DFT results

When sodium lanthanum titanate (R32) is calculated with r²SCAN (remark: without LO-TO splitting), the highest phonon wavenumber at q = 0 (without LO–TO splitting) is 830 1/cm.

We ran r²SCAN on Na2MgSnS4 (I-42m) (remark: without LO-TO splitting) and found that its highest phonon wavenumber at q = 0 (without LO–TO splitting) is 355 1/cm.